crystal & case & functional & remark & result \\
\hline
amorphous SiO2 with 4.1 OH per nm² & etch step (*O)Si(OH)3 + H2O(g) → *OH + Si(OH)4(g) (H2O breaking the last Si-O back bond, with a neighbouring group of the surface as the proton's relay; once the site has reacted with 1 H2O), at a site where one Si atom starts bonded to O at 1.61, O at 1.62, O at 1.63, O at 1.64 Å, 1.45 nm² cell & rev-vdW-DF2//r²SCAN+rVV10 & not checked against measurements; one patch of a glass that a learned potential made; one site of one small amorphous model; the surface is metastable, as it has a lower form & binding energy of the reactant on the surface before reaction (negative if bound) -0.58 eV; reaction energy at infinite separation of both reactants and products 0.70 eV; energy of reaction at the most favorable site found, from isolated reactants to desorbed products 0.61 eV; reaction energy before product desorption, relative to the separated reactants -0.53 eV; E_des of the gaseous product 1.23 eV \\
otherwise H-terminated 4H-SiC(0001) with bilayer steps & reaction AlCl3(g) → AlCl2* + Cl* (dissociative adsorption; AlCl2 goes to the C atom and Cl to the Si atom) at an atom of a step's edge and the lower terrace's nearest (bare C and bare Si), 2.62 nm² cell & rev-vdW-DF2//r²SCAN+rVV10 & not checked against measurements & pre-reaction adsorption energy, negative when bound -3.59 eV \\
H-covered Si(001)-2×1, strained by −1.5% in its plane & reaction Ge2H6(g) + H* → GeH3* + GeH4(g) (exchange with a surface group; the molecule's Ge atom gives one of its own H atoms to the leaving group, and takes the surface's) at a surface Si atom, 2.29 nm² cell & r²SCAN+rVV10 & not checked against measurements & pre-reaction adsorption energy, negative when bound -0.32 eV; E_rxn (separated products vs. separated reactants) -0.14 eV; reaction energy ΔE, separated reactants → adsorbed products (before desorption) -0.29 eV; product desorption energy 0.15 eV \\
OH-covered wurtzite ZnO(0001) with 5.6 bridging OH groups per nm² & reaction O-H* + SnMe4 → O-SnMe3* + CH4 (first ligand exchange), 1.08 nm² cell & RPBE//r²SCAN+rVV10 & not checked against measurements; the polar slab has an unscreened field & pre-reaction adsorption energy, negative when bound 0.75 eV; E_rxn (separated products vs. separated reactants) -0.03 eV; energy of reaction from isolated reactants to isolated products, at the best site identified -0.25 eV; reaction energy ΔE, separated reactants → adsorbed products (before desorption) 0.30 eV; product desorption energy -0.33 eV \\
fluorinated anatase TiO2(001), with 4.7 terminal F per nm² & etch step HF(g) → F (on 1 Ti) + H (on 1 O) (HF splitting its H-F bond, starting over Ti and O), 1.28 nm² cell & rev-vdW-DF2//r²SCAN+rVV10 & not checked against measurements & binding energy of the reactant on the surface before reaction (negative if bound) -0.23 eV; ΔE_rxn (separated reactants → product) -0.65 eV \\
2×1-reconstructed Si(001), otherwise H-terminated & reaction SbH3(g) → SbH2* + H* (dissociative adsorption; SbH2 goes to the Ge atom and H to the Si atom) at the two atoms of one dimer (bare Si and bare Ge), 2.36 nm² cell & RPBE//r²SCAN+rVV10 & not checked against measurements & pre-reaction adsorption energy, negative when bound -0.31 eV; reaction energy ΔE, separated reactants → product -1.82 eV \\
hydrogen-passivated germanium (110) surface outside the reaction site & reaction SiHCl3(g) → SiHCl2* + Cl* (dissociative adsorption) at two bonded surface atoms (bare Ge and bare Ge), 1.36 nm² cell & HSE06-D3(BJ)//r²SCAN+rVV10 with a ωB97M-V cluster correction & not checked against measurements & pre-reaction adsorption energy, negative when bound -0.49 eV; reaction energy ΔE, separated reactants → product -1.75 eV \\
otherwise H-covered GaN(0001), with one Al atom in the nearest like top site that isn't bonded to the site & reaction NH3(g) + CH3* → NH2* + CH4(g) (exchange with a surface group; the molecule's H atom bonds to the surface group's C atom, and the rest of the molecule stays on the surface) at a surface Ga atom, H on three top atoms in four, a neighbouring Ga bears H, 1.05 nm² cell & RPBE//r²SCAN+rVV10 & not checked against measurements & pre-reaction adsorption energy, negative when bound -1.19 eV; E_rxn (separated products vs. separated reactants) -0.69 eV; reaction energy ΔE, separated reactants → adsorbed products (before desorption) -0.03 eV \\
clean Si0.25Ge0.75(001)-(2×1), coherently strained to the Si lattice constant (−3.0%) & reaction SiH3CH3(g) → SiH2CH3* + H* (dissociative adsorption) at the two atoms of one dimer (bare Si and bare Si), 2.36 nm² cell & HSE06-D3(BJ)//r²SCAN+rVV10 & not checked against measurements; one random arrangement of the alloy & pre-reaction adsorption energy, negative when bound -0.63 eV; reaction energy ΔE, separated reactants → product -2.33 eV \\
otherwise H-covered AlN(0001) & reaction GaCH3(g) + NH2* → NH(GaH(CH3))* (insertion in a surface bond) at a surface Al atom, H on three top atoms in four, a neighbouring Al bears H, 1.00 nm² cell & RPBE//r²SCAN+rVV10 & not checked against measurements; an electron probably moves on adsorption; the surface has already gained unpaired spins; the surface rearranged as it relaxed & pre-reaction adsorption energy, negative when bound -0.20 eV \\
F-terminated m-ZrO2(-111) (18.0 F nm⁻²) & ligand transfer F* + TiCl4 → Cl* + TiFCl3, which hands Cl to a top Zr atom (originally bonded to 5 F and 3 O), 1.33 nm² cell & r²SCAN+rVV10 & not checked against measurements; the starting site has a lower form; the surface is metastable, as it has a lower form & binding energy of the reactant on the surface before reaction (negative if bound) -1.00 eV; reaction energy before product desorption, relative to the separated reactants -0.49 eV; ΔEr between separated reactants and separated products, surface in its lowest-lying structure found 0.19 eV \\
amorphous Si3N4 with 4.3 NH2 and 4.3 NH per nm² & reaction NH2* + aniline → NHPh* + NH3 (surface group's replacement), 1.16 nm² cell & rev-vdW-DF2//r²SCAN+rVV10 & not checked against measurements; one patch of a glass that a learned potential made & reactant Ead (negative for exothermic adsorption) -0.84 eV; energy of reaction ΔEr at the most favourable site studied (reactants and products both separated) -0.41 eV \\
amorphous InGaZnO4 with an OH coverage of 6.9 nm⁻² & etch step HF(g) → F (on 1 In) + H (on 1 O) (HF splitting its H-F bond, starting over Zn and O), 1.16 nm² cell & ωB97M-V//r²SCAN+rVV10 & not checked against measurements; one patch of a glass that a learned potential made; the surface is metastable, as it has a lower form & binding energy of the reactant on the surface before reaction (negative if bound) -0.75 eV; ΔE_rxn (separated reactants → product) -0.72 eV \\
(010) surface of fluorinated β-Ga2O3, 11.6 F atoms/nm² & ligand transfer F* + AlCl(CH3)2 → CH3* + AlFCl(CH3), which hands CH3 to a top Ga atom (originally bonded to 3 F and 2 O; already with 1 CH3 in place of as many F), 1.37 nm² cell & HSE06-D3(BJ)//r²SCAN+rVV10 & not checked against measurements; the surface is metastable, as it has a lower form & binding energy of the reactant on the surface before reaction (negative if bound) -1.93 eV; reaction energy before product desorption, relative to the separated reactants -0.63 eV \\
bare GaP(001)(2×4) mixed-dimer surface & reaction PH3(g) → PH2* + H* (dissociative adsorption; PH2 goes to the Ga atom and H to the P atom) at the two atoms of one dimer (bare Ga and bare P), 2.36 nm² cell & RPBE//r²SCAN+rVV10 & not checked against measurements & pre-reaction adsorption energy, negative when bound -0.29 eV; reaction energy ΔE, separated reactants → product -0.55 eV \\
amorphous Al2O3 with 7.2 × 10¹⁴ F atoms/cm² & etch step *AlF + HCl(g) → *AlF-Cl + H (on 1 O) (HCl splitting its H-Cl bond), at a site with one Al that starts bonded to F at 1.78, O at 1.80, O at 1.88, O at 1.88 and O at 1.88 Å, 1.11 nm² cell & r²SCAN+rVV10 & not checked against measurements; one patch of a glass that a learned potential made; one site of one small amorphous model; the surface is metastable, as it has a lower form & initial-state adsorption energy Ead (negative for binding) -0.68 eV \\
bare In0.5Ga0.5P(110) & reaction PH3(g) → PH2* + H* (dissociative adsorption; PH2 goes to the Ga atom and H to the P atom) at two bonded surface atoms (bare Ga and bare P), 1.36 nm² cell & RPBE//r²SCAN+rVV10 & not checked against measurements; one random arrangement of the alloy & pre-reaction adsorption energy, negative when bound -0.19 eV; reaction energy ΔE, separated reactants → product -0.21 eV \\
H-passivated InP(001) with a 2×2 reconstruction & reaction Mg(C5H5)2(g) + H* → MgC5H5* + C5H6(g) (exchange with a surface group; the molecule's C atom bonds to the surface group's H atom, and the rest of the molecule stays on the surface) at a surface P atom, one H on each dimer, 1.39 nm² cell & HSE06-D3(BJ)//r²SCAN+rVV10 & not checked against measurements & pre-reaction adsorption energy, negative when bound -1.12 eV; E_rxn (separated products vs. separated reactants) -0.05 eV; reaction energy ΔE, separated reactants → adsorbed products (before desorption) -0.59 eV; product desorption energy 0.54 eV \\
clean Ge0.875Sn0.125(001)-(2×1), coherently strained to the Ge lattice constant (−1.9%) & reaction GeH4(g) → GeH3* + H* (dissociative adsorption) at the two atoms of one dimer (bare Ge and bare Ge), 2.56 nm² cell & r²SCAN+rVV10 & not checked against measurements; one random arrangement of the alloy & pre-reaction adsorption energy, negative when bound -0.39 eV; reaction energy ΔE, separated reactants → product -1.65 eV \\
bare Ir(111) & reaction AlCl3 → AlCl2* + Cl* (dissociative adsorption), 1.02 nm² cell & RPBE//r²SCAN+rVV10 & not checked against measurements & pre-reaction adsorption energy, negative when bound -0.66 eV; reaction energy ΔE, separated reactants → product -0.27 eV; reaction energy relative to the separated reactants, product at the best site found -0.47 eV \\
bare cubic TaN(100), distorted & etch step *NH + HCl(g) → Cl (on 1 Ta) + *NH-H (HCl splitting its H-Cl bond; once the site has reacted with 1 HCl), 1.54 nm² cell & rev-vdW-DF2//r²SCAN+rVV10 & not checked against measurements; its electronic state is in doubt; the ideal slab's distortion is peculiar to this cell & binding energy of the reactant on the surface before reaction (negative if bound) -0.28 eV; ΔE_rxn (separated reactants → product) -2.15 eV \\